Calculated properties

[r2SCAN meta-GGA] Li3Mn2TaS6 in C2/m: mean Li Bader volume = 3.7 Å³, mean Mn Bader volume = 11.1 Å³, mean Ta Bader volume = 11.8 Å³, mean S Bader volume = 26.8 Å³
[r2SCAN meta-GGA] AlNb2 in P4_2/mnm: mean Nb Bader volume = 17.9 Å³, mean Al Bader volume = 15.5 Å³
[r2SCAN meta-GGA] As4GeNi in P2_1/c: mean Ni Bader volume = 11.9 Å³, mean Ge Bader volume = 15.7 Å³, mean As Bader volume = 20.1 Å³
[r2SCAN meta-GGA] BaHfO8P2 in C2/m: mean Ba Bader volume = 25.7 Å³, mean Hf Bader volume = 9.8 Å³, mean P Bader volume = 2.8 Å³, mean O Bader volume = 16.7 Å³
[r2SCAN meta-GGA] CrFe2Rh2 in C2/c: mean Cr Bader volume = 10.5 Å³, mean Fe Bader volume = 11.3 Å³, mean Rh Bader volume = 16.5 Å³
[r2SCAN meta-GGA] BiCl3KNO3 in P2_1/c: mean K Bader volume = 21.4 Å³, mean Bi Bader volume = 19.5 Å³, mean N Bader volume = 5.8 Å³, mean Cl Bader volume = 30.9 Å³, mean O Bader volume = 15.3 Å³
[r2SCAN+rVV10] Ga5P3Te3 in Pmm2: mean Ga Bader volume = 16.1 Å³, mean P Bader volume = 26.6 Å³, mean Te Bader volume = 36.4 Å³
[r2SCAN meta-GGA] CrNbTa2 in P4/mmm: mean Ta Bader volume = 17.5 Å³, mean Nb Bader volume = 16.9 Å³, mean Cr Bader volume = 13.7 Å³
[r2SCAN meta-GGA] GaMg in I4_1/a: mean Mg Bader volume = 7.2 Å³, mean Ga Bader volume = 30.7 Å³
[r2SCAN meta-GGA] LaFeC2 in Cc: mean La Bader volume = 19.6 Å³, mean Fe Bader volume = 13.2 Å³, mean C Bader volume = 11.5 Å³
[r2SCAN+rVV10] AlBa2Ir in R3m: mean Ba Bader volume = 46.0 Å³, mean Ir Bader volume = 39.9 Å³, mean Al Bader volume = 12.9 Å³
[r2SCAN+U+rVV10] AgBr6MnTl in P312: mean Tl Bader volume = 21.1 Å³, mean Ag Bader volume = 18.3 Å³, mean Mn Bader volume = 12.3 Å³, mean Br Bader volume = 33.4 Å³
[r2SCAN+rVV10] CaGeNSr2 in P4/mmm: mean Sr Bader volume = 20.2 Å³, mean Ca Bader volume = 15.4 Å³, mean Ge Bader volume = 50.6 Å³, mean N Bader volume = 20.0 Å³
[r2SCAN+rVV10] beta-CdCs2I4: mean Cs Bader volume = 42.0 Å³, mean Cd Bader volume = 22.5 Å³, mean I Bader volume = 56.3 Å³
[r2SCAN meta-GGA] C5Ta6 in P3_112: mean Ta Bader volume = 12.5 Å³, mean C Bader volume = 11.4 Å³
[r2SCAN+rVV10] CsNbS6 in Cc: mean Cs Bader volume = 38.2 Å³, mean Nb Bader volume = 11.5 Å³, mean S Bader volume = 26.5 Å³
[r2SCAN meta-GGA] Ag2F4Na in I4_1/amd: mean Na Bader volume = 8.8 Å³, mean Ag Bader volume = 16.6 Å³, mean F Bader volume = 14.9 Å³
[r2SCAN meta-GGA] Cu2Si4Zr3 in C2/m: mean Zr Bader volume = 14.4 Å³, mean Cu Bader volume = 14.1 Å³, mean Si Bader volume = 17.6 Å³
[r2SCAN meta-GGA] GdP7 in P21/c: mean Gd Bader volume = 17.9 Å³, mean P Bader volume = 19.6 Å³
[r2SCAN meta-GGA] Al2GdNi in Cmcm: mean Gd Bader volume = 18.6 Å³, mean Ni Bader volume = 26.2 Å³, mean Al Bader volume = 13.7 Å³
[r2SCAN+rVV10] PuSe6Tl3U2 in C2/m: mean Tl Bader volume = 31.2 Å³, mean U Bader volume = 22.4 Å³, mean Pu Bader volume = 22.2 Å³, mean Se Bader volume = 33.1 Å³
[r2SCAN meta-GGA] HNa2O3P in P2_1/c: mean Na Bader volume = 8.6 Å³, mean H Bader volume = 9.3 Å³, mean P Bader volume = 3.6 Å³, mean O Bader volume = 17.8 Å³
[r2SCAN+rVV10] Sm(HSeO3)(SeO3)·2H2O in P212121: mean Sm Bader volume = 14.7 Å³, mean H Bader volume = 1.9 Å³, mean Se Bader volume = 16.7 Å³, mean O Bader volume = 16.0 Å³
[r2SCAN meta-GGA] C3Ge3Nb2Ti4 in C2/c: mean Ti Bader volume = 9.2 Å³, mean Nb Bader volume = 13.3 Å³, mean Ge Bader volume = 20.8 Å³, mean C Bader volume = 12.4 Å³